DFT results

* NbMg2O2F3 (space group No. 44): r2SCAN meta-GGA ρ_calc 4.38 g cm⁻³, ΔE vs. competing phases 18 meV per atom, atomization energy per atom 5.61 eV/atom
* Bi3La4Sr2O4Te (space group No. 123): r2SCAN meta-GGA optical transmission window width above the lowest-energy plasmon 0.57 eV, width of the energy window where the principal components of Re ε differ in sign 1.58 eV, chroma in the L*a*b* color space 21, perceptual lightness L* 48, a* 9, b* component in CIE L*a*b* color space -18
* AgLaCaSeS2 (space group No. 62): r2SCAN meta-GGA enthalpy of formation -1.83 eV/atom
* orthorhombic BiSbSe3, carriers: electrons: full matrix elements in PBEsol, on HSE06's bands μ_e from full e–ph matrix elements 63 cm2/V·s
* AgCdSCl (space group P4/mmm), (211) surface: r2SCAN meta-GGA (remark: perhaps lowered by a distortion) surface energy σ 0.28 J m-2
* PbTl2S2 (space group No. 166): r²SCAN+rVV10 theoretical E_g 0.25 eV
* brannerite-type magnesium metavanadate: r²SCAN+U shear modulus 40 GPa, modulus of elasticity 98 GPa
* CaReB4 (space group Pbam): r2SCAN meta-GGA shear modulus 193 GPa, modulus of elasticity 443 GPa